{"compound": "clean Ru(0001) compared with amorphous TiO2 with an OH density of 4.1 nm⁻²", "system": "initial uptake of tricarbonyl(trimethylenemethane)ruthenium after the inhibitor butanal (100 Pa; a full layer wherever it stays), p_precursor = 10 Pa", "method": "transition-state theory on optB88-vdW//r2SCAN+rVV10 (no better than guessing on published processes)", "remark": "r2SCAN+rVV10 missed its lab check on sticking probabilities; first steps on ideal surfaces, not a film's selectivity; one patch of a glass that a learned potential made; the limits are for a further step that takes 1 s or no time; this approach missed its lab check on selectivity; uptake on Ru(0001) may be too high; uptake on TiO2 is rough", "lower bound on log10 of the ratio of uptake rates, Ru(0001) to TiO2, at 350 °C": -1.8, "maximum log10 ratio of uptake rates, Ru(0001) over TiO2, at 350 °C (upper bound)": 0.2}